titanite-type CaGe2O5 [C2/c], -3% uniaxial strain along [010] by DFT (PBEsol) => static εr 12; vs measured: unstrained CaGe2O5 (phase not stated): static permittivity 10.9 (ceramic, at 10 GHz)
CsInSe2 [C2/c, #15] by DFT (r2SCAN) => static εr 9
Ca3Mg3N4 [C2] by DFT (PBEsol) (remark: doubtful) => static εr 19
La2Pd2O5 [P4_2/m, #84] by DFT (r2SCAN) => static εr 18
KAuSeS [Pmc21] by DFT (PBEsol) => static εr 11
NaLiZrSe3 [C2/m, #12] by DFT (r2SCAN) => static εr 29
Sn2GeSiO8 [Cmmm, #65] by DFT (PBEsol) => static εr 13
SrGaAlS4 [P4/nbm, #125] by DFT (PBEsol) => static εr 9
BaSrHf2O6 [R3, #146], at 10 GPa by DFT (PBEsol) => static εr 12
zircon-type LaVO4, at 1.5 GPa by DFT (r2SCAN) => static εr 12
Ga3AlPAs3 [Pmm2, #25] by DFT (r2SCAN) => static εr 12
SrMgO2 [P4/nmm, #129] by DFT (PBEsol) => static εr 22
RbK2NbO4 [I-42m, #121] by DFT (PBEsol) => static εr 6
CdLuNO [Pmma, #51], cell parameters taken from MgLuNO by DFT (PBEsol) (remark: doubtful) => static εr 13
LiCuInAlTe2S2 [P1, #1] by DFT (PBEsol) (remark: doubtful) => static εr 11
BaMg3S4 [P6_3/mmc, #194] by DFT (r2SCAN) => static εr 16